Q: What does DFT (r2SCAN) give for rhombohedral Au2 Pt3 (R-3m)?
A: The average volume per atom is 16 A^3/atom.

Task: estimate the DFT (r2SCAN) result for monoclinic Cu1 Hf4 Si4 (C2/m).
Answer: bulk modulus B 162 GPa

Q: What does optB86b-vdW give for monoclinic Se3 Sn1 (P2_1/m)?
A: The calculated band-gap energy is 0.0 eV.

Task: estimate the DFT (r2SCAN) result for orthorhombic Al1 N1 Zr3 (Cmcm).
Answer: electrical resistivity at 300 K 32 μΩ·cm

Q: What does DFT (r2SCAN) give for Hf3GaC (Cmcm)?
A: The calculated band-gap energy is 0.0 eV.

Task: estimate the r2SCAN+U result for monoclinic Cu1 Na4 O3 (Cc).
Answer: average volume per atom 14 A^3/atom

When Sr2SiO4 (Pnma) is measured, the density is 4.5 g/cm³ (orthorhombic, 298 K).
Q: What does DFT (r2SCAN) give for alpha'-strontium orthosilicate?
A: The D_calc is 4.56 g/cm3, the signed distance to the hull of all other phases (positive above) is 6 meV per atom and the atomization energy per atom is 6.09 eV atom⁻¹.

Q: What does r2SCAN+rVV10 give for monoclinic Cd1 Cu2 Ge1 Se1 Te3 (Cm)?
A: The r2SCAN-BTE κl ∥ a at 300 K is 4.52 W/(m·K), the r2SCAN lattice thermal conductivity κL in the b direction at 300 K from the phonon Boltzmann equation is 4.25 W/(m·K), the κph ∥ c (300 K, BTE, r2SCAN) is 3.95 W/(m·K), the thermal-conductivity-weighted median phonon mean free path at 300 K from r2SCAN BTE calculations is 102.9 nm, the lattice contribution to the thermal conductivity at 300 K (directional average, single isotope per element, r2SCAN + BTE) is 4.21 W/(m·K) and the four-phonon (4ph) share of scattering among the phonons responsible for heat transport at 300 K from the Peierls–Boltzmann equation in r2SCAN is 15.2 %.

Task: estimate the hybrid DFT (HSE06) result for rhombohedral Mg1 N2 Zr1 (R-3m) (temperature: 300).
Answer: phonon thermal conductivity in the direction of highest conductivity at 300 K from HSE06 Boltzmann transport calculations 19.41 W/(m·K), directionally averaged lattice thermal conductivity κL of the isotopically pure crystal at 300 K from the HSE06 phonon BTE 17.17 W/(m·K), four-phonon scattering rate normalized to the total rate for heat-carrying phonons at 300 K (BTE at the HSE06 level) 5.8 %, phonon MFP at 50% of cumulative κL at 300 K from the HSE06 Boltzmann transport equation 35.5 nm, lattice thermal conductivity along the a axis at 300 K from the Boltzmann transport equation with HSE06 19.41 W/(m·K) and BTE-calculated LTC along the b axis at 300 K using HSE06 19.41 W/(m·K)

Q: What does HSE06+D3 give for rhombohedral I2 Sr2 Te1 (R-3m)?
A: The E_form is -1.9 eV atom⁻¹.

Task: estimate the DFT (r2SCAN) result for the orthorhombic Ru2 Ta1 (112) surface (Pnma).
Answer: work function φ 4.1 eV

Q: What does DFT (r2SCAN) give for trigonal I1 In1 O6 Pb1 (P312)?
A: The calculated band-gap energy is 2.3 eV.

Q: What does Boltzmann equation in the hybrid HSE06 give for monoclinic O6 Sc1 V2 (Cm)?
A: The κC/(κP + κC) at 300 K (phonon BTE, HSE06) is 17.29 % and the mean relative phonon linewidth at 300 K (BTE, HSE06) is 4.40 %.

Q: What does r2SCAN+rVV10 give for the A15 Zr3Au (310) surface?
A: The work function φ is 3.7 eV.

Task: estimate the G0W0 with spin-orbit coupling result for rhombohedral La1 S2 Tl1 (R-3m).
Answer: calculated band-gap energy 2.9 eV

Task: estimate the DFT (r2SCAN) result for the alpha-SrCr2O4 (201) surface.
Answer: γ_surf 1.3 J/m²

Q: What does Boltzmann equation in PET-MAD, on a structure that the potential relaxed and DFT didn't give for rhombohedral Ca2 Hf7 O16 (R-3) (temperature: 300, grain: 20)?
A: The MLIP-BTE ⟨κ_lat⟩ at 300 K is 5.50 W/(m·K), the largest principal value of the lattice thermal conductivity tensor at 300 K (machine learning interatomic potential, phonon BTE) is 5.69 W/(m·K), the min. principal κL (300 K, BTE, MLIP) is 5.11 W/(m·K), the anisotropy factor κ_lat(max)/κ_lat(min) at T = 300 K from the BTE with MLIP force constants is 1.11, the MLIP-BTE average κ_lat at 300 K with no isotope scattering is 5.51 W/(m·K) and the MLIP-predicted mean relative line width of the phonon modes at 300 K from the Peierls-Boltzmann equation is 2.34 %.

Q: What does r2SCAN+rVV10 give for the (121) surface of Mg2SiSe4 (Pnma)?
A: The γ_surf is 0.6 J/m².

Task: estimate the DFT (r2SCAN) result for tetragonal Ca2 Ga7 Zn1 (P-4m2).
Answer: maximum phonon frequency ω_max at the Gamma point (no NAC) 250 1/cm and lowest optical phonon frequency -25 1/cm

Q: What does r2SCAN+rVV10, for the best-conducting or the mean polarisation give for orthorhombic As1 Au3 Sr2 (Fmmm) (remark: above a zero of ε1 at 0.75 eV that is too damped to count)?
A: The lowest plasmon energy (best-conducting or mean polarization) is 9.48 eV.

Task: estimate the the bands' velocities (r2SCAN, with PBEsol's spin-orbit correction) result for tetragonal Ge1 Hf2 (I4/mcm).
Answer: intraband plasma energy at the r2SCAN level 3.74 eV

Task: estimate the hybrid DFT (HSE06) result for monoclinic Bi2 O2 S3 Sr2 (C2/m).
Answer: ω_max(Γ) in HSE06 without LO-TO splitting 591 1/cm, HSE06 IIR of the most intense line 1459 km/mol per formula unit, HSE06 total integrated infrared absorption intensity per unit volume 33.17 km/mol per Å³ and strongest IR line intensity normalized to the sum of all IR intensities, calculated with HSE06 21 %

Task: estimate the r2SCAN+rVV10 result for wurtzite magnesium telluride.
Answer: r2SCAN-BTE phonon thermal conductivity at 300 K, maximised over all directions 15.16 W/(m·K)

Task: estimate the hybrid DFT (HSE06) result for cubic cobalt aluminum oxide (Fd-3m).
Answer: phonon MFP at 50% of cumulative κL at 300 K from the HSE06 Boltzmann transport equation 102.9 nm and four-phonon scattering rate normalized to the total rate for heat-carrying phonons at 300 K (BTE at the HSE06 level) 2.6 %